Computed values

One Ne atom in amorphous HfO2 (at one cell's bottleneck, in a ring of 4 Hf and 4 O atoms, centred 1.37 Å from the nearest atom of the undisturbed glass, closest contact Ne to O 2.12 Å) was studied in rev-vdW-DF2 on r²SCAN+rVV10 geometries (remark: not checked against measurements; a learned potential made the glass; bonds of the glass change), where its activation energy for permeation, from the gas phase to the top of the easiest path through the glass equals 3.95 eV and its bottleneck energy of the easiest diffusion path through the glass, relative to the most stable site equals 3.06 eV. Within DFT-PBEsol, a 3-atom Mo cluster on Mo(110), with half a layer of O in threefold hollows (2×1) (lowest-energy isomer located, incl. any surface reaction) (remark: the same calculation in r2SCAN+rVV10 missed its lab check; it reacts with the surface, and a lower structure may well be missing) is found to have an average adatom–adatom binding energy per atom of the cluster, isolated-adatom reference (positive = attractive) of 1.27 eV, an E_form per atom (vs. bulk metal) of 0.99 eV and a binding energy per atom relative to free atoms (positive = bound) of 6.13 eV. Bi in the symmetric tilt Σ3(112)/[1-10] GB of fcc Cu (solute on the Cu site 3.2 Å away from the interface plane, boundary area of 0.63 nm² per solute atom) was studied in DFT (r2SCAN) (remark: this method missed its lab check), where its energy change on moving the solute from a substitutional site in bulk Cu to the segregation site equals -0.48 eV. Within LAK on r²SCAN geometries, Ge (Fd-3m) doped with 0.463 at.% substitutional P (2.0×10²⁰ cm⁻³) (neutral dopants in a periodic supercell, undoped r2SCAN lattice parameters, without SOC, CBM taken at L) (remark: not checked against measurements) is found to have a calculated undoped host band gap of 0.754 eV. An O atom (bonded to 1 Ga and 3 Zn; 3.02 Å from the defect) at interstitial H (charge -1; as H on metal; nearest metals Zn at 1.6 Å, Zn at 1.7 Å, Zn at 3.2 Å, Zn at 3.2 Å and Zn at 3.2 Å) in amorphous Ga-Zn oxide (Ga:Zn = 1:5) was studied in DFT (r2SCAN) (remark: such values missed their lab check; a learned potential made the glass; usually not the lowest form at this charge; the sign means little, as η is near 1), where its ¹⁷O C_Q equals -2.79 MHz and its EFG tensor asymmetry equals 0.96. Within optB88-vdW//r²SCAN+rVV10, the reaction [C5H4N]* + Ru(chd)(CO)3 → [C5H4N]Ru(chd)(CO)2* + CO (Ru(chd)(CO)3 = tricarbonyl(1,3-cyclohexadiene)ruthenium) at a full inhibitor layer of pyridine (bound by pyridine → C5H4N* + ½ H2; 4.5 per nm²), less one molecule per cell, on bare (100) face of TiN (surface cell area 1.78 nm²) (remark: not checked against measurements; a spectator ligand has slipped on or left its metal; from a constrained structure, not a true saddle; other bonds change too) is found to have a transition-state energy relative to the separated reactants of 1.91 eV and a transition-state energy relative to the adsorbed state of 2.58 eV. A vacancy of Be next to a vacancy of O in wurtzite BeO (P63mc) (in its lowest form at each charge) was studied in hybrid DFT (HSE06) (remark: its two charges lie on unlike sites or axes; not checked against measurements), where its thermodynamic transition level ε(-1/-2) relative to the valence band maximum at a hydrostatic volumetric strain of -1.5% equals 5.851 eV, its thermodynamic transition level ε(-1/-2) relative to the valence band maximum at a hydrostatic volumetric strain of +1.5% equals 5.873 eV, its CTL (-1/-2) referenced to the valence band edge, -2% in-plane biaxial strain on (001) equals 5.780 eV, its CTL (-1/-2) referenced to the valence band edge, +2% in-plane biaxial strain on (001) equals 5.809 eV, its thermodynamic transition level (-1/-2) relative to the valence band maximum, uniaxial stress along [100] giving -1% strain, energetically preferred orientation equals 5.854 eV and its thermodynamic transition level (-1/-2) relative to the valence band maximum, uniaxial stress along [100] giving +1% strain, energetically preferred orientation equals 5.856 eV. Within hybrid DFT (HSE06), a C atom (bonded to 4 Si at 1.82 to 1.88 Å; 1.8 Å from the defect's centre; 2.3 Å into the 4H-SiC from the interface) at a Si dangling bond (backed by three C) (charge 0; spin moment 1 μB; 0.8 Å into the 4H-SiC from the interface) in a stack of SiO2 on 4H-SiC(11-20) (remark: one small model of the interface) is found to have a q_IAO(C) in the ground state of -1.09 e. solid W(C5Me5)(CF3)(CO)3 (CF3 has SMILES F[C-](F)F) (molecular crystal, space group Pna21, 4 formula units per primitive cell) was studied in r²SCAN+rVV10//rev-vdW-DF2 (remark: the same calculation in rev-vdW-DF2 missed its lab check on differences between like compounds), where its static-lattice sublimation energy equals 123.3 kJ/mol and its heat of sublimation at 298 K (approximated as static energy − 2RT) equals 118.3 kJ/mol. Within r²SCAN+rVV10//rev-vdW-DF2, the elementary step Ru(CO)* + * → Ru* + CO* on Ru(10-15) (remark: this method puts whole depositions too far uphill) is found to have a surface reaction energy ΔE, each adsorbate in its own cell of -0.10 eV. The reaction O-H* + AlMe2(OiPr) → O-AlMe(OiPr)* + CH4 (first ligand exchange) on hydroxylated (0001) surface of hexagonal La2O3 with 10.0 OH groups per nm² (1.20 nm² supercell) was studied in ωB97M-V//r²SCAN+rVV10 (remark: r2SCAN+rVV10 missed its lab check on barriers; a higher saddle may lie on the way), where its forward reaction barrier from the adsorbed state equals 0.93 eV, its transition-state energy relative to the separated reactants equals -2.02 eV and its activation energy of the reverse reaction starting from the adsorbed products equals 1.82 eV. Within LAK on r²SCAN geometries, an In atom (neighbours O at 2.09, 2.11, 2.24, 2.34 and 2.49 Å; nearest metal Zn at 2.94 Å; 1.93 Å from the defect) with the most spin in its sphere at an O vacancy (charge +1; the missing O was bonded to 1 In, 1 Ga and 1 Zn; nearest metals In at 1.9 Å, Zn at 2.2 Å, Ga at 2.8 Å, Zn at 3.1 Å and Zn at 3.3 Å) in amorphous multicomponent oxide with In, Ga and Zn cations in a mole ratio of 1:1:4 (remark: not checked against measurements; a learned potential made the glass; it may ionize in a larger cell; the isotropic part lacks core polarization; this form is never the stable one in HSE06) is found to have an isotropic part of the ¹¹⁵In hyperfine tensor of 4014 MHz, a weakest principal hyperfine coupling to the indium-115 nucleus of 3949 MHz, a ¹¹⁵In HFCC (intermediate-magnitude principal component) of 3952 MHz and a largest-magnitude eigenvalue of the In-115 hyperfine matrix of 4142 MHz. Within HSE06-D3(BJ)//r²SCAN+rVV10, the reaction O-H* + HfCl4 → O-HfCl3* + HCl at a full inhibitor layer of bis(dimethylamino)dimethylsilane (bound by SiMe2(NMe2)2 + H* → SiC4H12N* + C2H7N; 1.8 per nm²) on non-crystalline Al2O3 with 7.2 surface OH groups per square nanometer (surface cell area 1.11 nm²) (remark: not checked against measurements; a lower path may exist; from a constrained structure, not a true saddle; one patch of a glass that a learned potential made; the slab has a lower form; the top may be a constrained point on the way into the layer) is found to have a transition-state energy relative to the separated reactants of -0.48 eV and a ΔE_TS, inhibited minus uninhibited surface, each at its best site of 1.40 eV. Within scalar-relativistic r²SCAN, the isolated neutral Zn–Au diatomic system (sign convention: + for a positive Au end, state: lowest found) is found to have a dipole moment at R = 0.8 Å of -0.24 D, a dipole moment at R = 0.9 Å of 0.30 D, a dipole moment at R = 1 Å of 0.63 D, a dipole moment at R = 1.1 Å of 0.58 D, a dipole moment at R = 1.2 Å of -0.03 D and a dipole moment at R = 1.3 Å of -0.10 D. Within r²SCAN-D4//ωB97X-D3(BJ), the dissociative (e,2e) reaction of gas-phase BO2 leading to neutral BO and the O⁺ ion (remark: not checked against measurements) is found to have a thermodynamic threshold energy at 0 K of 19.48 eV. the aqueous cleavage of the Si-H bond of Si(BH3⁻)(SiH3)(OH)-H (a cluster model of silicon with boron) by OH⁻ (explicit solvation by 3 further H2O, 1 mol dm⁻³ etchant, by an associative mechanism) was studied in ωB97M-V/SMD//B3LYP-D4 (remark: this method missed its lab check; the change with temperature is unreliable; continuum solvation is poor at so high a charge), where its Gibbs free energy of activation ΔG‡ at 80 °C for the greatest climb from the reactants or any previously reached minimum equals 86.8 kJ/mol and its log10 k (Eyring, per bond, k in s⁻¹, 80 °C, 1 M etchant) equals 0.0. Within DFT (r2SCAN), Pca2₁ ZrO2 with Gd on 12.5% and Nb on 12.5% of the cation sites (σ = 0, one Zr24Gd4Nb4O64 SQS supercell, coherent polarization reversal with polar/spacer layer exchange) (remark: the same calculation in r2SCAN+rVV10 missed its lab check; real films switch at far lower fields) is found to have an intrinsic E_c from the steepest slope of the path (forward) of 5.0 MV/cm and an intrinsic coercive field from max. dE/dP along the path, backward switching of 6.8 MV/cm. Within r²SCAN+rVV10 on rescaled r²SCAN geometries, Cl trapped at a vacancy of Al in cubic AlMo3 (Pm-3n, no. 223) (chlorine absorbed from gaseous Cl2 at a site bordered by 11 Mo, counting the cost of creating the vacancy by moving one Al to its elemental phase) (remark: not checked against measurements) is found to have an E_sol (no ZPE) of 4.39 eV and a solution energy with zero-point vibrational energy (ZPVE) evaluated at the r2SCAN level of 4.40 eV. gaseous ZrCl3(O2CH) (name: trichloro(formato)zirconium) was studied in ωB97M-V without VV10//ωB97X-D3(BJ) (remark: not checked against measurements), where its mean electronic polarisability at zero frequency equals 14.5 Å³. Within r²SCAN molecular dynamics, the recoil ejection of Cl from the surface of chlorine-terminated silicon (111) surface with one Cl on each topmost atom (4.977 eV Cl recoil perpendicular to and away from the surface, outermost site, 1 Cl–Si surface bond, cell area 1.15 nm², 0 K, one run) is found to have an attractive force drawing Cl back to the surface after 10.26 fs of 2.83 eV/Å, an attractive force drawing Cl back to the surface after 23.04 fs of 2.37 eV/Å, an attractive force drawing Cl back to the surface after 39.39 fs of 1.81 eV/Å, an attractive force drawing Cl back to the surface after 57.44 fs of 0.96 eV/Å and an attractive force drawing Cl back to the surface after 85.27 fs of 0.29 eV/Å. Within PBE0-D3(BJ)//ωB97X-D3(BJ), the gas-phase abstraction Pt(MeCp)(CH3)3 + CH3 → Pt(MeCp)(CH2)(CH3)2 + CH4 (remark: the same calculation in ωB97M-V missed its lab check on transition metals' reaction enthalpies) is found to have an enthalpy of reaction at 298 K of -24.2 kJ/mol. Within r²SCAN-D4//ωB97X-D3(BJ), BH(NH3)⁺ formation from gas-phase BH2(NH3) (e⁻ + BH2(NH3) → BH(NH3)⁺ + H + 2e⁻) (remark: not checked against measurements) is found to have a thermodynamic threshold energy at 0 K of 10.36 eV. Within TASK on r²SCAN geometries, β-Ga2O3 (C2/m) with 8.33% Hf occupancy of the Ga sublattice (N_Hf = 3.2×10²¹ cm⁻³) (periodic supercell, dopant charge state q = 0, site next to 6 O, undoped r2SCAN cell parameters, SOC not included) (remark: the same calculation in HSE06 missed its lab check) is found to have a calculated doping-induced change in the separation of the host-like conduction and valence band edges of 0.164 eV. Within HSE06 on r²SCAN geometries, the 36 Zn atoms in amorphous multicomponent oxide with In, Ga and Zn cations in a mole ratio of 1:1:2 (melt-quench model no. 3, without defects) (remark: such values missed their lab check; a learned potential made the glass) is found to have an all-site mean magnitude of C_Q (eQV_zz/h) for ⁶⁷Zn of 20.7 MHz, a mean absolute ⁶⁷Zn C_Q of the 28 ZnO4 sites of 21.1 MHz and a mean absolute ⁶⁷Zn C_Q of the 7 ZnO5 sites of 20.7 MHz.